Crystal & Space group & System & Theory & Remark & Result \\
\hline
Ru & P63/mmc & in shear on (0001) along [2-1-10], other stresses relaxed & DFT (r2SCAN) & past the first instability in r2SCAN & distance between the Ru-Ru neighbours that the load stretches most (at 21% shear strain) 2.991 Å \\
β-N$_4$Si$_3$ & - & selenium substitutional on nitrogen (Se$_{N}$), N 2c site on the threefold axis, -1 charge state, free-carrier scattering neglected, defect concentration 1 × 10²⁰ cm⁻³ & PBEsol (partly with r2SCAN force constants) + T-matrix and Boltzmann transport & the same calculation in r2SCAN missed its lab check on dopants that give free carriers; the defect's scattering is probably a little low; this method makes the pure crystal's conductivity far too high & mean phonon-defect scattering rate from the force-constant change alone (2 THz) 0.94 ns⁻¹; mean phonon-defect scattering rate from the force-constant change alone (3 THz) 9.7 ns⁻¹; mean phonon-defect scattering rate from the force-constant change alone (4 THz) 13 ns⁻¹; mean phonon-defect scattering rate from the force-constant change alone (6 THz) 160 ns⁻¹; mean phonon-defect scattering rate from the force-constant change alone (8 THz) 150 ns⁻¹; mean phonon-defect scattering rate from the force-constant change alone (12 THz) 150 ns⁻¹ \\